Calculated properties

According to the RPA on the volume (on PBEsol's orbitals), rhombohedral Li<sub>7</sub>MgN<sub>3</sub> (R-3m, rhombohedral) has a V<sub>0</sub> (RPA) of 9.09 Å3/atom.